DFT (r2SCAN) gives Th2N2BrCl [P4mm] a direction-averaged optical dielectric constant of 5.543, a polarization-averaged long-wavelength refractive index of 2.354 and a birefringence n_∥ − n_⊥ relative to the optic axis of -0.190.

MACE-MPA-0+D3(BJ) (machine-learned potential) predicts that InGaAsSb [Pmm2] (-4.5% uniaxial strain along [100]) has an average volume per atom of 28.0 Å3/atom.

DFT-PBEsol predicts that PtTiZr [P4/nmm] has a DOS near E_F (about ±0.2 eV) of 0.621 states/eV per atom.

HSE12s predicts that IrNiW2 [Pmm2] (-1.5% uniaxial strain along [100]) has a theoretical bandgap of 0.00 eV.

DFT-PBEsol predicts that AgCaGa2Si [Imm2] has a theoretical bandgap of 0.00 eV.

DFT (r2SCAN) predicts that CuInTe2 [I-42d] (-1.5% biaxial strain in the (110) plane, other dimensions held) has a lowest optical phonon frequency at Γ (imaginary shown as negative) of 48.37 cm⁻¹.

SevenNet-0 (machine-learned potential) predicts that AlAuGa2Ir2Ti3 [Amm2] has an average volume per atom of 15.8 Å3/atom.

DFT (LDA) gives H3ISi [Pmn2_1] (at 1.5 GPa) (remark: without LO-TO splitting) a maximum zone-center phonon frequency (no LO-TO splitting) of 2141 cm⁻¹.

In experiments on Cu2GeHgS4 (high-temperature orthorhombic, Pmn21), the band gap is 1.6 eV. PBE0 predicts that stannite Cu2GeHgS4 has a theoretical bandgap of 1.88 eV.

DFT-PBEsol gives Cd5MgS4Se2 [P-3m1] a formation energy of -0.67 eV per atom.

DD-r2SCANH gives CaO3Zr [R-3c] a theoretical bandgap of 6.40 eV.

SOGGA gives Te4W3 [P6_3/m] a DOS near E_F (about ±0.4 eV) of 0.556 states/eV per atom.

DFT (r2SCAN) gives CaPt2Y [P4/mmm] (+0.75% uniaxial strain along [001]) a cell length a of 3.476 Å, a length of lattice vector c of 7.023 Å, a volumetric mass density of 10.16 g/cm^3, a ⟨d_NN⟩ of 2.985 Å, a minimum first-shell distance around Pt of 2.948 Å and a longest Pt bond length in the first coordination shell of 3.769 Å.

rSCAN gives Ti4AlO2S [P-6m2] a formation energy of -1.79 eV per atom.

hybrid DFT (HSE06) gives CsF4TlZn [I4mm] an elastic stiffness constant C13 of 15.62 GPa, an elastic stiffness constant C33 of 33.39 GPa, an elastic stiffness constant C44 of 3.68 GPa and a Poisson's ratio (Voigt–Reuss–Hill average) of 0.342.

DFT-PBEsol gives BaCa3LaSr [I4/mmm] a polycrystalline longitudinal sound velocity of 3.061 km/s, a polycrystalline transverse sound velocity of 1.747 km/s and a θ_D from the mean sound velocity of 164.0 K.